DFT results

Crystal, Space group, Theory, Result
Al2HF5, "C2, no. 5", PET-OMAD-S (machine-learned potential), vt (polycrystal) 4.379 km s⁻¹; θD from the mean sound velocity 640.2 K
Zn2Hg4STe5, P3m1, r2SCAN, atomic volume 31.5 Å^3/atom